DFT results

At the LAK + a wind-force scattering model level, the migration of a lattice Os atom into a neighboring V_Os site in Os2Al3 in I4/mmm (d = 3.11 Å, Δ(x, y, z) = (0, -1, 0) in fractional coordinates) (remark: the same calculation in r2SCAN missed its lab check; its sign is often wrong in transition metals) shows an electron-wind coefficient K, the wind's effective charge times the resistivity (negative if pushed along the electron flow) (current along the jump) of -551 μΩ cm.
According to r²SCAN ΔSCF on HSE06 geometries, a Hf atom (bonded to 6 O at 2.05 to 2.10 Å; 2.3 Å from the defect's centre; 4.2 Å into the orthorhombic Hf0.5Zr0.5O2 from the interface) at an O vacancy (charge +2; 3.0 Å into the orthorhombic Hf0.5Zr0.5O2 from the interface) in a stack of Hf0.5Zr0.5O2 (orthorhombic, (100) orientation) on SiO2 (amorphous) (remark: atoms' shifts narrowly missed their lab check; one small model of the interface; the alloy is an ordered stand-in; the frozen core made Hf's shifts 21% too large in test molecules) has a core-level Hf 4f binding-energy shift (relative to the same atom without the defect) of 0.44 eV.
At the LAK on r²SCAN geometries level, an O atom (bonded to 2 In and 2 Zn; 2.74 Å from the defect) at an O vacancy holding one H (charge -1; as H on metal; the missing O was bonded to 3 In; nearest metals In at 1.9 Å, In at 2.2 Å, In at 2.4 Å, In at 2.5 Å and Ga at 3.6 Å) in amorphous InGaZnO_x (In/Ga/Zn molar ratio 5/1/6) (remark: such values missed their lab check; a learned potential made the glass; it may ionize in a larger cell; metals trap two of the electrons, and in HSE06 such forms are almost never as stable as charge +1; includes a lasting rearrangement of the glass) shows a quadrupole coupling C_Q of ¹⁷O of 1.06 MHz.
According to RPBE-D3//r²SCAN+rVV10, HfCl4 adsorbed on hydroxylated MgO(111), with 13.1 bridging OH per nm² (molecular adsorption, coverage 1.09 nm⁻²) (remark: not checked against measurements) has an adsorption energy (negative if bound) of -2.28 eV.
At the r²SCAN+rVV10 level, the reaction C-H* + RuO4 → C-(RuO4·H)* on amorphous SiO2 with 4.1 Si-CH3 groups/nm² (cell footprint 1.45 nm²) (remark: one patch of a glass that a learned potential made; the slab may have a lower form) shows a Bader charge of the reacting C atom at the transition state of -0.80 e and a Bader charge of the reacting H atom at the transition state of 0.44 e.
At the ωB97M-V//ωB97X-D3(BJ) level, the gas-phase dissociative electron attachment e⁻ + Nb(NtBu)Br2 → Nb(NtBu)Br⁻ + Br (remark: not checked against measurements) shows a thermochemical threshold energy at 0 K of 2.75 eV.
At the ωB97M-V//ωB97X-D3(BJ) level, gaseous Se(CF3)Cl (name: chloro(trifluoromethyl)selenium) shows a Se 4p share of the extra electron's orbital in the relaxed anion of 57 %, a Cl 3p share of the extra electron's orbital in the relaxed anion of 36 % and a root-mean-square radius of the extra electron's orbital in the relaxed anion of 2.0 Å.
According to RPBE//rev-vdW-DF2, the reaction Ti(N(CH3)2)Cp(NH)* → Ti(N(CH3)2)CpN* + H* on N/Ti-terminated TiN(100) has an activation barrier from the adsorbed reactant of 1.61 eV.